Simulation summary

ordered In$_{1.5}$Ga$_{0.5}$O$_{3}$ (R$\bar{3}$), Zn$_{Ga}$ center (site 2 of 2), 1 in 4
functional: BLYP+U
net spin magnetization integrated over the cell: 0.997 Bohr magnetons
maximum site-projected spin moment: 0.088 Bohr magnetons

Mo2 Re2 S5 Se3 (Pm)
functional: vdW-DF2
DOS within ~0.4 eV of E$_{F}$: 0.428 states/eV per atom